## rhombohedral Na$_{2}$SnGeCl$_{6}$ [R3]
DFT (r2SCAN) results
lattice parameter a: 7.298 angstrom
density: 2.472 g/cm3
mean nearest-neighbour distance: 2.531 angstrom
shortest Sn nearest-neighbour distance: 2.568 angstrom
distance from Sn to its farthest first-shell neighbor: 2.568 angstrom

## orthorhombic NbCo$_{5}$ [Cmmm]
PBEsol+DMFT results
largest long-lived d-shell local moment in the paramagnetic state: 0.578 Bohr magnetons
maximum instantaneous local moment of a d shell: 1.738 Bohr magnetons
quasiparticle mass enhancement factor m*/m$_{b}$: 1.859